Calculated properties

| crystal | space group | case | theory | remark | result |
|---|---|---|---|---|---|
| CoAu2CuSn4 | P3m1, trigonal | - | MS1 | - | density of states within about 0.2 eV of the Fermi level 0.409 states/eV per atom |
| Pt2Cu | Pnma, orthorhombic | (001) surface plane, 12.2 Å thick film | PBEsol | - | density of states within about 0.2 eV of the Fermi level 0.980 states/eV per atom |
| Au4InSnSb2 | I4/mmm, tetragonal | (100) surface plane, 11.3 Å thick film | optB88-vdW | doubtful | density of states within about 0.2 eV of the Fermi level 0.431 states/eV per atom |
| Fe5Ir | Cmmm, orthorhombic | (100) surface plane, 6.1 Å thick film | HSE06 | - | density of states within about 0.2 eV of the Fermi level 0.381 states/eV per atom; spin polarisation near the Fermi level -39.18 %; largest spin moment on one atom 3.281 μB |
| CaTaGe | P4/nmm | (101) surface, 10.8 Å film | PBEsol | - | density of states within about 0.2 eV of the Fermi level 0.670 states/eV per atom |
| Co7Ga3 | C2/m | - | r2SCAN | - | density of states within about 0.2 eV of the Fermi level 0.492 states/eV per atom; spin polarisation near the Fermi level -34.37 %; largest spin moment on one atom 2.189 μB |
| NbMo2Se6 | Cm, monoclinic | - | OFR2 | - | density of states within about 0.2 eV of the Fermi level 0.411 states/eV per atom |
| AgC2S2O6F6 | P-1 | sheet, 1 layer | HSE03 | - | density of states within about 0.2 eV of the Fermi level 0.105 states/eV per atom |
| SrBiAs | Cmcm, orthorhombic | (001) surface plane, 10.8 Å thick film | SG4 | doubtful | density of states within about 0.2 eV of the Fermi level 0.623 states/eV per atom |
| Nb4Ru | C2/m | (001) surface, 8.5 Å film | HSE06 | - | density of states within about 0.2 eV of the Fermi level 0.697 states/eV per atom |
| VW2Si6 | Immm, orthorhombic | (010) surface plane, 3.9 Å thick film | PBEsol | - | density of states within about 0.2 eV of the Fermi level 1.156 states/eV per atom; spin polarisation near the Fermi level 11.22 %; largest spin moment on one atom 0.773 μB |
| In4GeS3 | Pmmn, orthorhombic | (100) surface plane, 8.3 Å thick film | r2SCAN | - | density of states within about 0.2 eV of the Fermi level 0.396 states/eV per atom |
| CrCoPt2 | I4/mmm | (100) surface, 3.7 Å film | r2SCAN | not the ground state | density of states within about 0.2 eV of the Fermi level 1.131 states/eV per atom; spin polarisation near the Fermi level -2.37 %; largest spin moment on one atom 3.850 μB |
| NiS2 | - | (100) film, about 9 Å thick, with O for the outermost S | r2SCAN | - | density of states within about 0.2 eV of the Fermi level 0.623 states/eV per atom |
| ScHfCoZn | P4mm, tetragonal | (110) surface plane, 4.5 Å thick film | r2SCAN+rVV10 | - | density of states within about 0.2 eV of the Fermi level 0.619 states/eV per atom; largest spin moment on one atom 1.159 μB |
| Co4PtNi8 | C2/m, monoclinic | (100) surface plane, 7.8 Å thick film | PBEsol | - | density of states within about 0.2 eV of the Fermi level 1.345 states/eV per atom; spin polarisation near the Fermi level -70.06 %; largest spin moment on one atom 1.971 μB |
| ordered LaAs0.5Sb0.5 | P6_3/mmc, hexagonal | (11-20) surface plane, 11.0 Å thick film | WC | - | density of states within about 0.2 eV of the Fermi level 0.361 states/eV per atom |
| CaYCu2Ge2 | P-3m1, trigonal | (11-20) surface plane, 8.4 Å thick film | HISS | - | density of states within about 0.2 eV of the Fermi level 0.351 states/eV per atom |
| monteponite (CdO) | - | (001) surface plane, 7.1 Å thick film | LDA | - | density of states within about 0.2 eV of the Fermi level 0.172 states/eV per atom |
| FeCo3Pd2 | P-3m1 | (11-20) surface, 7.8 Å film | r2SCAN | - | density of states within about 0.2 eV of the Fermi level 0.760 states/eV per atom; spin polarisation near the Fermi level -51.59 %; largest spin moment on one atom 3.250 μB |
| Ir2ZnGa | P4/mmm, tetragonal | (110) surface plane, 8.5 Å thick film | TM | - | density of states within about 0.2 eV of the Fermi level 0.556 states/eV per atom |
| Pt5B2 | C2/c | (110) surface, 9.0 Å film | r2SCAN | - | density of states within about 0.2 eV of the Fermi level 0.366 states/eV per atom |
| K2NbCl2Br4 | C2/m | (001) surface, 17.7 Å film | r2SCAN | - | density of states within about 0.2 eV of the Fermi level 1.057 states/eV per atom |
| YAuSi | P-62m, hexagonal | (10-10) surface plane, 18.0 Å thick film | HSE12 | - | density of states within about 0.2 eV of the Fermi level 0.136 states/eV per atom |